Computed values

Task: estimate the optB88-vdW//rev-vdW-DF2 result for the reaction Mo(CH2CHCH2)Cp(CO)2* → Mo(CH2CHCH2)(CO)2* + (Cp)* on Mo(321) precovered with 10.8 H per nm² (simulation cell of 1.67 nm² in the surface plane) (remark: the same calculation in rev-vdW-DF2 missed its lab check on clean surfaces' barriers; the barrier may be too high, as the path starts above the reactants' lowest state).
Answer: ETS − E(gas-phase reactant) -2.04 eV